Relaxed structures from a DFT study of the aqueous equilibrium [TiO(C2H3O2)2(H2O)2] ⇌ [Ti(C2H3O2)2(OH)3]⁻ + H⁺; ligand, in any protonation state: acetate

They can include metastable forms and fragments. Learned potentials proposed many of the starting structures.

A dissolved species (4 C, 11 H, 8 O and 1 Ti atoms, charge -1, singlet), relaxed in B3LYP-D4 in a continuum of water:
24
pbc="F F F"
Ti -1.474 0.267 -0.425
O 0.472 0.838 -0.872
C 1.303 0.734 -1.842
C 2.728 1.135 -1.551
O 0.975 0.321 -2.981
H 3.134 0.465 -0.776
H 3.352 1.08 -2.451
H 2.746 2.157 -1.142
O 0.751 -1.159 1.901
C -0.003 -0.237 2.273
C 0.08 0.312 3.678
O -0.89 0.311 1.515
H 0.846 -0.207 4.266
H -0.901 0.207 4.167
H 0.308 1.388 3.634
O -2.237 1.734 -0.504
O -0.162 -1.943 -0.486
O -1.519 -0.185 -2.539
O -2.877 -0.982 -0.184
H 0.264 -1.782 0.398
H -0.786 -2.668 -0.334
H -1.755 -1.107 -2.726
H -3.779 -0.631 -0.142
H -0.575 -0.05 -2.878

A dissolved species (4 C, 7 H, 6 O and 1 Ti atoms, charge -1, singlet), relaxed in B3LYP-D4 in a continuum of water:
18
pbc="F F F"
Ti 1.132 0.895 0.267
O 0.354 -1.58 -0.078
C 0.372 -1.518 1.167
C 0.001 -2.675 2.05
O 0.718 -0.409 1.752
H 0.81 -2.862 2.772
H -0.195 -3.577 1.458
H -0.898 -2.408 2.629
O -1.042 1.086 -0.033
C -0.836 1.416 -1.239
C -1.949 1.689 -2.198
O 0.387 1.478 -1.616
H -1.699 2.552 -2.831
H -2.894 1.855 -1.667
H -2.055 0.81 -2.856
O 1.482 2.292 1.074
O 2.745 0.235 -0.407
H 3.567 0.721 -0.244

A dissolved species (4 C, 9 H, 7 O and 1 Ti atoms, charge -1, singlet), relaxed in B3LYP-D4 in a continuum of water:
21
pbc="F F F"
Ti 1.585 -0.25 0.285
O 0.143 0.91 -0.698
C -0.355 2.067 -0.438
C -1.478 2.521 -1.34
O 0.039 2.792 0.504
H -1.167 2.439 -2.393
H -1.782 3.551 -1.116
H -2.339 1.846 -1.201
O -0.186 -0.816 1.462
C -0.512 -1.704 0.612
C -1.713 -2.574 0.814
O 0.243 -1.839 -0.403
H -2.106 -2.927 -0.148
H -2.488 -2.041 1.381
H -1.4 -3.453 1.403
O 2.628 -1.516 1.127
O 1.967 1.176 1.346
O 2.582 -0.149 -1.286
H 2.726 -2.441 0.855
H 2.285 0.477 -1.964
H 1.328 1.93 1.198

A dissolved species (4 C, 7 H, 6 O and 1 Ti atoms, charge -1, singlet), relaxed in B3LYP-D4 in a continuum of water:
18
pbc="F F F"
Ti 0.516 0.496 -1.387
O -1.288 0.674 0.489
C -0.568 1.65 0.776
C -0.844 2.557 1.941
O 0.477 1.915 0.049
H 0.027 2.555 2.616
H -1.741 2.239 2.486
H -0.971 3.588 1.576
O 0.139 -1.569 -1.608
C 0.734 -1.86 -0.513
C 0.769 -3.262 0.001
O 1.255 -0.893 0.123
H 1.613 -3.405 0.687
H 0.812 -3.976 -0.832
H -0.169 -3.441 0.554
O -0.875 1.032 -2.52
O 1.888 0.839 -2.243
H -1.774 0.86 -2.197

A dissolved species (4 C, 9 H, 7 O and 1 Ti atoms, charge -1, singlet), relaxed in B3LYP-D4 in a continuum of water:
21
pbc="F F F"
Ti -0.728 -0.151 1.446
O 1.027 0.28 0.412
C 2.11 -0.374 0.177
C 3.113 0.316 -0.717
O 2.342 -1.511 0.643
H 2.651 0.497 -1.7
H 3.371 1.299 -0.292
H 4.022 -0.286 -0.841
O -1.306 -0.923 -0.522
C -1.641 0.234 -0.933
C -2.186 0.433 -2.313
O -1.507 1.2 -0.119
H -1.577 -0.125 -3.04
H -2.22 1.497 -2.576
H -3.207 0.019 -2.347
O -2.441 -0.484 2.047
O 0.052 -1.712 2
O -0.339 1.199 2.646
H -3.025 -1.195 1.745
H 0.955 -1.832 1.6
H 0.534 1.619 2.683

A dissolved species (4 C, 11 H, 8 O and 1 Ti atoms, charge -1, singlet), relaxed in B3LYP-D4 in a continuum of water:
24
pbc="F F F"
Ti -0.036 -0.116 -0.314
O -0.643 1.807 -0.513
C -0.444 2.73 -1.397
C -1.109 4.055 -1.114
O 0.246 2.557 -2.421
H -0.755 4.438 -0.144
H -0.896 4.786 -1.903
H -2.196 3.904 -1.028
O 0.538 -2.007 0.118
C 1.243 -2.588 1.036
C 1.521 -4.053 0.802
O 1.666 -2.001 2.049
H 2.128 -4.479 1.61
H 2.042 -4.176 -0.161
H 0.566 -4.597 0.727
O -1.706 -0.825 -0.863
O 0.785 -0.023 -1.941
O 1.306 0.466 0.88
O -1.219 -0.045 1.678
H -2.334 -1.247 -0.26
H 0.735 0.888 -2.336
H 1.546 -0.224 1.535
H -0.826 0.561 2.326
H -2.159 0.19 1.634

A dissolved species (4 C, 9 H, 7 O and 1 Ti atoms, charge -1, singlet), relaxed in B3LYP-D4 in a continuum of water:
21
pbc="F F F"
Ti -1.158 -0.968 0.428
O 0.859 -0.877 -0.089
C 1.489 -1.135 -1.182
C 2.965 -0.816 -1.182
O 0.938 -1.615 -2.197
H 3.45 -1.299 -0.32
H 3.093 0.272 -1.06
H 3.446 -1.139 -2.114
O -0.611 0.854 1.492
C -0.79 1.583 0.462
C -0.602 3.068 0.525
O -1.159 1.001 -0.604
H 0.242 3.32 1.182
H -1.514 3.509 0.962
H -0.454 3.488 -0.478
O -2.913 -0.72 0.939
O -0.651 -2.139 1.784
O -1.474 -1.898 -1.105
H -0.678 -1.905 -1.706
H -3.204 -0.287 1.756
H -1.277 -2.298 2.506

A dissolved species (4 C, 9 H, 7 O and 1 Ti atoms, charge -1, singlet), relaxed in B3LYP-D4 in a continuum of water:
21
pbc="F F F"
Ti 0.07 -0.176 -0.244
O 0.024 1.562 -1.268
C 0.568 2.731 -1.149
C 0.17 3.743 -2.194
O 1.37 3.016 -0.239
H 0.438 3.358 -3.191
H -0.924 3.872 -2.177
H 0.663 4.708 -2.024
O -2.022 -2.192 1.603
C -0.814 -2.491 1.587
C -0.283 -3.673 2.358
O 0.07 -1.819 0.918
H -1.089 -4.208 2.874
H 0.24 -4.354 1.668
H 0.459 -3.32 3.092
O -1.751 -0.036 -0.003
O 1.244 0.601 0.935
O 0.658 -1.112 -1.722
H -2.101 -0.761 0.576
H 1.549 -0.984 -2.085
H 1.462 1.537 0.685

A dissolved species with 12 outer waters (4 C, 33 H, 19 O and 1 Ti atoms, charge -1, singlet), relaxed in B3LYP-D4 in a continuum of water:
57
pbc="F F F"
Ti 1.396 -0.429 0.042
O -0.472 0.486 -0.54
C -0.956 1.644 -0.315
C -2.282 1.98 -0.947
O -0.36 2.509 0.387
H -2.972 1.129 -0.863
H -2.113 2.166 -2.02
H -2.719 2.877 -0.494
O 0.054 -1.096 1.685
C -0.387 -2.062 0.989
C -1.402 -3.023 1.512
O 0.107 -2.183 -0.179
H -2.068 -3.353 0.703
H -1.975 -2.577 2.334
H -0.866 -3.907 1.894
O 2.738 -1.503 0.646
O 1.829 1.125 0.913
O 1.891 -0.305 -1.715
H 2.987 -2.366 0.213
H 1.42 0.229 -2.415
H 1.117 1.814 0.806
O 3.362 -3.783 -0.663
H 2.958 -3.516 -1.531
H 2.817 -4.519 -0.347
O -1.546 -0.705 -2.847
H -1.259 -1.642 -2.876
H -1.252 -0.391 -1.964
O -0.492 -3.317 -2.555
H -0.98 -4.154 -2.573
H -0.372 -3.087 -1.603
O -1.621 2.534 2.943
H -1.245 1.719 3.351
H -1.152 2.618 2.089
O 0 4.832 -1.034
H -0.756 5.429 -0.925
H -0.185 4.075 -0.431
O 2.248 -2.763 -2.936
H 1.322 -3.086 -2.945
H 2.169 -1.859 -2.547
O 3.27 -1.515 3.393
H 2.912 -0.627 3.615
H 3.109 -1.58 2.426
O -4.16 1.693 2.238
H -3.25 2.001 2.47
H -4.092 1.413 1.314
O -0.538 0.199 3.98
H -0.958 -0.323 4.679
H -0.432 -0.405 3.206
O 2.128 1.059 3.689
H 1.219 0.804 3.955
H 2.067 1.126 2.708
O -0.009 3.609 -3.509
H -0.034 4.057 -2.628
H -0.871 3.799 -3.909
O 0.575 0.907 -3.716
H 0.328 1.853 -3.591
H -0.248 0.389 -3.562

A dissolved species with 12 outer waters (4 C, 33 H, 19 O and 1 Ti atoms, charge -1, singlet), relaxed in B3LYP-D4 in a continuum of water:
57
pbc="F F F"
Ti -0.345 0.538 -0.517
O -1.112 1.995 -1.843
C -1.365 3.25 -1.691
C -2.013 3.946 -2.862
O -1.084 3.879 -0.647
H -1.307 3.953 -3.707
H -2.288 4.978 -2.609
H -2.902 3.383 -3.184
O -2.443 0.533 0.105
C -2.748 -0.302 -0.799
C -4.126 -0.859 -0.947
O -1.805 -0.666 -1.58
H -4.436 -0.805 -2.001
H -4.839 -0.327 -0.306
H -4.101 -1.924 -0.663
O -0.057 -0.861 0.671
O 0.148 1.918 0.597
O 1.015 0.177 -1.686
H 0.269 -1.713 0.286
H 0.885 -0.312 -2.54
H -0.252 2.784 0.29
O 2.292 3.4 3.703
H 2.596 2.921 2.889
H 2.834 3.043 4.423
O 3.072 -1.398 -0.725
H 2.419 -0.762 -1.108
H 3.851 -1.364 -1.3
O -0.821 -2.071 3.013
H -0.67 -1.578 2.171
H -0.39 -1.496 3.69
O -0.754 -3.105 -2.374
H -0.133 -3.248 -1.624
H -1.297 -2.343 -2.08
O 1.032 -3.225 -0.263
H 1.895 -2.785 -0.421
H 1.067 -3.625 0.641
O -1.163 0.917 -4.448
H -0.588 0.13 -4.357
H -1.182 1.3 -3.545
O 0.918 -4.074 2.34
H 0.486 -4.929 2.489
H 0.267 -3.394 2.658
O -0.115 1.997 3.382
H 0.674 2.548 3.591
H -0.075 1.897 2.403
O 2.527 -0.682 1.926
H 2.926 -0.994 1.086
H 1.573 -0.674 1.704
O 0.447 -0.303 4.723
H 1.396 -0.458 4.601
H 0.261 0.533 4.219
O 2.817 2.044 1.39
H 1.908 2.119 1.02
H 2.849 1.094 1.65
O 0.553 -1.292 -3.926
H 0.14 -2.069 -3.467
H 1.296 -1.637 -4.442

A dissolved species with 12 outer waters (4 C, 31 H, 18 O and 1 Ti atoms, charge -1, singlet), relaxed in B3LYP-D4 in a continuum of water:
54
pbc="F F F"
Ti -0.719 0.836 1.133
O -0.705 -1.582 0.427
C -0.768 -1.758 1.669
C -0.857 -3.12 2.281
O -0.783 -0.719 2.436
H -0.42 -3.13 3.288
H -0.375 -3.864 1.634
H -1.927 -3.376 2.366
O -2.848 0.432 0.766
C -2.726 0.87 -0.418
C -3.833 0.8 -1.414
O -1.573 1.334 -0.732
H -3.757 1.62 -2.139
H -4.808 0.802 -0.91
H -3.725 -0.153 -1.958
O -0.834 2.183 2.086
O 1.04 0.776 0.525
H 1.725 1.482 0.627
O -4.361 -2.977 -1.387
H -4.912 -2.462 -1.996
H -3.431 -2.784 -1.658
O 1.707 -2.77 -0.781
H 0.827 -2.642 -0.381
H 1.829 -1.941 -1.298
O -4.422 -1.886 1.195
H -4.428 -2.275 0.292
H -3.901 -1.065 1.096
O 2.616 -1.299 1.512
H 2.501 -1.955 0.793
H 1.993 -0.584 1.247
O -1.719 -2.427 -1.952
H -1.357 -2.243 -1.054
H -1.247 -3.216 -2.259
O 3.208 2.439 0.527
H 3.322 2.387 -0.453
H 3.837 1.77 0.893
O 2.796 4.813 1.787
H 3.075 5.528 1.196
H 3.003 3.978 1.296
O -0.688 -0.064 -3.091
H -0.993 0.568 -2.411
H -1.065 -0.921 -2.787
O 3.336 2.062 -2.208
H 4.217 1.83 -2.537
H 2.826 1.213 -2.209
O 4.771 0.39 1.517
H 5.443 0.111 0.878
H 4.072 -0.312 1.482
O 1.809 -0.202 -1.898
H 1.51 0.122 -1.01
H 0.983 -0.169 -2.44
O 0.016 4.836 2.212
H 0.987 4.818 2.054
H -0.267 3.896 2.166

A dissolved species with 12 outer waters (4 C, 31 H, 18 O and 1 Ti atoms, charge -1, singlet), relaxed in B3LYP-D4 in a continuum of water:
54
pbc="F F F"
Ti 0.138 0.164 0.076
O -0.75 -2.047 -0.416
C -0.874 -2.125 0.826
C -1.453 -3.304 1.536
O -0.487 -1.103 1.527
H -0.755 -3.641 2.317
H -1.666 -4.119 0.834
H -2.381 -2.988 2.038
O -1.999 0.567 -0.382
C -1.679 0.827 -1.573
C -2.661 1.168 -2.639
O -0.419 0.753 -1.844
H -2.713 0.315 -3.335
H -2.305 2.039 -3.208
H -3.653 1.356 -2.212
O 0.444 1.572 0.936
O 1.806 -0.491 -0.356
H 2.594 -0.034 0.037
O -2.238 1.218 3.894
H -1.888 1.981 3.378
H -1.448 0.654 4.063
O 2.083 1.194 3.122
H 2.238 2.027 3.592
H 1.471 1.423 2.381
O 0.353 -0.964 -3.99
H 1.173 -1.318 -3.577
H 0.072 -0.266 -3.366
O 3.846 0.922 0.85
H 3.434 0.943 1.739
H 3.559 1.774 0.456
O -3.751 0.035 1.862
H -3.237 0.214 1.054
H -3.208 0.423 2.588
O 2.471 -1.985 -2.496
H 2.281 -1.45 -1.679
H 3.4 -1.817 -2.714
O 1.163 -4.472 -2.655
H 0.265 -4.104 -2.801
H 1.715 -3.666 -2.566
O -1.278 -3.014 -2.979
H -1.24 -2.766 -2.033
H -0.778 -2.29 -3.423
O -1.249 3.243 2.259
H -0.701 3.897 2.717
H -0.61 2.682 1.755
O 2.419 3.121 -0.192
H 2.471 4.01 0.19
H 1.659 2.68 0.26
O 0.011 -0.449 4.171
H 0.779 0.127 3.969
H -0.197 -0.847 3.298
O 1.331 2.817 -2.788
H 0.682 2.119 -2.579
H 1.76 2.996 -1.923

A dissolved species with 12 outer waters (4 C, 35 H, 20 O and 1 Ti atoms, charge -1, singlet), relaxed in B3LYP-D4 in a continuum of water:
60
pbc="F F F"
Ti -0.09 1.162 -0.109
O 1.883 1.745 -0.368
C 2.743 1.816 -1.312
C 4.182 2.013 -0.913
O 2.432 1.696 -2.526
H 4.581 1.032 -0.604
H 4.781 2.387 -1.753
H 4.257 2.689 -0.05
O 2.182 -0.233 2.166
C 1.287 0.505 2.619
C 1.202 0.803 4.095
O 0.371 1.049 1.881
H 2.075 0.408 4.628
H 0.288 0.337 4.495
H 1.114 1.887 4.259
O -0.826 2.65 -0.089
O 1.238 -1.041 -0.191
O -0.029 0.914 -2.214
O -1.544 -0.054 0
H 1.742 -0.834 0.637
H 0.725 -1.852 0.023
H -0.142 -0.003 -2.619
H -2.453 0.317 0.112
H 0.876 1.236 -2.514
O -3.096 3.326 1.121
H -2.255 3.204 0.602
H -3.404 4.227 0.945
O -4.108 0.907 0.351
H -3.896 1.824 0.647
H -4.481 0.472 1.133
O -1.771 2.172 3.308
H -2.327 2.641 2.65
H -1.007 1.837 2.788
O 1.91 -4.656 -1.054
H 1.532 -5.417 -1.52
H 1.178 -4.313 -0.492
O 2.233 -2.242 -2.417
H 2.015 -1.713 -1.61
H 2.21 -3.169 -2.086
O -1.423 -1.759 2.213
H -1.445 -1.128 1.458
H -1.871 -1.282 2.948
O -0.173 -3.439 0.34
H -0.883 -3.199 -0.301
H -0.519 -3.127 1.2
O -0.251 -1.452 -3.357
H -0.902 -1.881 -2.754
H 0.623 -1.84 -3.11
O -2.685 -0.242 4.186
H -2.437 0.668 3.875
H -3.649 -0.285 4.099
O -2.141 2.455 -3.241
H -1.39 1.923 -2.898
H -2.189 2.227 -4.181
O 3.762 -0.405 -3.885
H 3.307 -1.14 -3.419
H 3.374 0.395 -3.476
O -1.951 -2.299 -1.382
H -1.864 -1.441 -0.875
H -2.899 -2.479 -1.458

A dissolved species with 12 outer waters (4 C, 35 H, 20 O and 1 Ti atoms, charge -1, singlet), relaxed in B3LYP-D4 in a continuum of water:
60
pbc="F F F"
Ti 0.136 0.425 0.275
O 1.995 0.897 -0.463
C 2.672 0.7 -1.533
C 4.171 0.718 -1.41
O 2.126 0.469 -2.642
H 4.485 -0.271 -1.035
H 4.648 0.892 -2.382
H 4.492 1.471 -0.676
O 2.82 -1.197 1.869
C 2.049 -0.483 2.535
C 2.29 -0.217 4
O 0.995 0.082 2.039
H 3.179 -0.748 4.361
H 1.405 -0.53 4.577
H 2.413 0.866 4.155
O -0.446 1.968 0.572
O 1.262 -1.841 -0.245
O -0.323 0.298 -1.819
O -1.4 -0.66 0.573
H 1.975 -1.692 0.423
H 0.812 -2.667 0.062
H -0.84 -0.513 -2.049
H -2.221 -0.179 0.836
H 0.544 0.302 -2.327
O -1.74 -2.932 2.004
H -1.615 -2.085 1.502
H -2.676 -3.153 1.894
O -2.886 2.879 -0.19
H -3.028 3.778 0.143
H -1.971 2.632 0.102
O -1.931 -1.878 -1.783
H -2.845 -1.727 -2.068
H -1.882 -1.567 -0.841
O 3.068 -1.385 -4.406
H 2.792 -0.626 -3.839
H 2.55 -1.291 -5.219
O 0.029 4.676 1.107
H -0.691 4.818 1.758
H -0.06 3.727 0.875
O -0.563 -4.244 -2.291
H 0.335 -3.904 -2.515
H -1.103 -3.431 -2.173
O 0.108 -4.242 0.44
H -0.233 -4.372 -0.474
H -0.648 -3.9 0.972
O -3.663 0.76 1.36
H -4.56 0.408 1.266
H -3.606 1.545 0.765
O 2.016 -3.209 -2.544
H 2.353 -2.618 -3.253
H 1.86 -2.621 -1.769
O -1.798 2.063 3.069
H -1.205 2.033 2.288
H -2.589 1.589 2.747
O -2.087 2.302 -2.836
H -1.44 1.629 -2.543
H -2.47 2.619 -1.992
O -2.065 4.795 3.027
H -2.92 5.036 2.641
H -2.078 3.806 3.083
